First-principles data

Crystal  Space group  Case  Method  Result
orthorhombic Mg<sub>5</sub>Y<sub>3</sub>  Cmmm  neutral V<sub>Mg</sub> defect (site 2 of 3), simulation box of 32 atoms  BEEF-vdW  D(E) averaged from about 0.4 eV below to about 0.4 eV above E<sub>F</sub> 0.913 states/eV per atom
trigonal CoAl<sub>5</sub>  P-3m1  Pb<sub>Al</sub> defect (site 2 of 3), 1 in every 20 substituted  DFT-HSE06  D(E) averaged from about 0.4 eV below to about 0.4 eV above E<sub>F</sub> 0.371 states/eV per atom
ScZr3Sn2  P-4m2  neutral Zr vacancy (8-fold site), 24-atom cell  DFT-r2SCAN  D(E) averaged from about 0.4 eV below to about 0.4 eV above E<sub>F</sub> 0.831 states/eV per atom
L21 MnCo<sub>2</sub>Sn  -  Ag<sub>Mn</sub> defect, 12.5% Ag doping  DFT-PBEsol  D(E) averaged from about 0.4 eV below to about 0.4 eV above E<sub>F</sub> 0.587 states/eV per atom; spin polarization near E<sub>F</sub> 19.60 %; M<sub>tot</sub> per cell 35.97 μ_B; highest spin moment of any atom 3.171 μ_B
β1-Cu<sub>3</sub>Al  -  Ag<sub>Cu</sub> defect (next to 8 Cu), 1 in every 24 substituted  r2SCAN+SOC  D(E) averaged from about 0.4 eV below to about 0.4 eV above E<sub>F</sub> 0.264 states/eV per atom
orthorhombic V<sub>6</sub>WMo  Amm2  Fe<sub>Mo</sub> defect, 1 in every 4 substituted  HSE03  D(E) averaged from about 0.4 eV below to about 0.4 eV above E<sub>F</sub> 0.941 states/eV per atom
hexagonal C40 titanium disilicide  -  -  r2SCAN+SOC  D(E) averaged from about 0.4 eV below to about 0.4 eV above E<sub>F</sub> 0.393 states/eV per atom
Y2Sc3  I4/mmm  Hf substituting for Sc (next to 8 Sc and 4 Y), 1 in 15  DFT-HSE06  D(E) averaged from about 0.4 eV below to about 0.4 eV above E<sub>F</sub> 1.315 states/eV per atom